Computed values

trigonal SrMn2As2 (No. 164) by r2SCAN => net spin moment 0.0 μB/atom
tetragonal Cr2Al (No. 139) by r2SCAN => net spin moment 0.0 μB/atom